First-principles data

HSE predicts that the (100) surface of V5Pd (space group C2/m) (17.7 Å film) has a density of states within about 0.2 eV of the Fermi level of 0.571 states/eV per atom.
DFT-LDA gives hexagonal dinickel germanide (space group P6_3/mmc) a density of states within about 0.4 eV of the Fermi level of 0.537 states/eV per atom.
HSE predicts that a neutral C vacancy (site 2 of 5) in monoclinic Zr2Nb2WC5 (space group Cm) (30 atoms per supercell) has a density of states within about 0.4 eV of the Fermi level of 0.251 states/eV per atom.
r2SCAN+D3(BJ)-ATM predicts that a 2D sheet of monoclinic TiMoSe4 (space group Cm) (3-layer-thick film) has a work function of 5.8 eV.
HSE06+D3(BJ) predicts that a P-on-Se substitution (site 6 of 9) in triclinic Ti2Sn3SSe9 (space group P1) (1 out of 18) has a density of states within about 0.4 eV of the Fermi level of 0.230 states/eV per atom.
r2SCAN+rVV10 gives a Cd-on-Mn substitution in tetragonal MnFeSn4 (space group I422) (1 out of 4) a substitution energy of 1.2 eV.
r2SCAN+SOC gives a neutral Rh vacancy in Hf3ZrRh2 (space group P4/mmm) (24-atom cell) a density of states within about 0.4 eV of the Fermi level of 0.833 states/eV per atom.
r2SCAN+rVV10 predicts that a Fe-on-Cr substitution (site 2 of 2) in monoclinic RbCrCl3 (space group C2/c) (1 out of 8) (remark: not the ground state; doubtful: it includes the strain energy of another functional's geometry) has a substitution energy of 0.8 eV.
r2SCAN+SOC predicts that hexagonal SrPtSb (11-20) (space group P-6m2) (9.0 Å slab) (remark: doubtful: it includes the strain energy of another functional's geometry) has a surface energy of 0.9 J/m².
r2SCAN+D3(BJ) gives a Sb-on-Te substitution (next to 2 In, 1 La and 3 Sr) in monoclinic Sr2LaInTe4 (space group P2/m) (1 out of 16) (remark: doubtful: it includes the strain energy of another functional's geometry) a substitution energy of 1.7 eV.
HISS predicts that monoclinic La4Pd2Ag5 (100) (space group P2/m) (14.8 Å slab) has a density of states within about 0.2 eV of the Fermi level of 0.638 states/eV per atom.
SevenNet-l3i5 (machine-learned potential) predicts that orthorhombic RbCuO2 (space group Cmcm) has a formation energy of -1.0 eV per atom.